Al2Ag3NiTi6 (I4mm)
functional: MACE-MPA-0 (machine-learned potential)
B_0: 126 GPa

AuCoF6, Rh substituting for Co in a sheet, 1 in 4
functional: DFT (r2SCAN)
E_vac − E_VBM: 7.9 eV